First-principles data

Ta3Ru (space group P4/mmm), ruthenium-site gold (Au_{Ru}), 1 out of 8; r2SCAN; density of states within about 0.4 eV of the Fermi level 0.559 states/eV per atom
Ba2CaUO6 (space group P2_1/c), neutral barium-on-uranium antisite defect (Ba_{U}), pure-element reservoirs, 40-atom supercell; MACE-MPA-0 (machine-learned potential); formation energy 13.83 eV
V4Co5 (space group I4/mmm); r2SCAN; lattice constant a 7.631 Å; lattice constant c 3.489 Å; density 8.147 g/cm³; mean distance to the nearest neighbour 2.412 Å; mean distance from Co to its 12 nearest neighbours 2.487 Å
CdSn5Te6 (space group C2/m), neutral cadmium self-interstitial (Cd_{i}), 36-atom host supercell; HSE06; calculated gap between filled and empty levels 0.000 eV
ScZr3Zn8 (space group P3m1), zirconium-site tantalum (Ta_{Zr}) (next to 12 Zn and 4 Zr), 1 out of 9; r²SCAN+SOC; density of states within about 0.4 eV of the Fermi level 0.844 states/eV per atom
CsVI3 (space group P6_3/mmc), (10-10) surface plane, t_film = 20.7 Å; HSE06 (remark: not the ground state); mean distance to the nearest neighbour 3.099 Å; distance between the film's outermost nuclei 18.89 Å; shortest distance between two atoms 2.850 Å
FrTl2In (space group P21/m), neutral Tl vacancy (site 2 of 2), 32-atom cell, from the pure elements; r2SCAN (remark: doubtful: it includes the strain energy of another functional's geometry); formation energy 0.33 eV
thortveitite-type calcium pyroarsenate, oxygen-site hydrogen (H_{O}) (site 1 of 3), 1 out of 21; r²SCAN+D3(BJ); net spin moment of the cell 1 μB; largest spin moment on one atom 0.084 μB